{"compound": "CHCHCH(ads) on Rh(100)", "method": "rev-vdW-DF2", "nearest-neighbour C_ads–Rh_surf distance [Å]": 2.02, "length of the C–H bond in the adsorbed state [Å]": 1.10, "C–C bond length in the adsorbate [Å]": 1.43}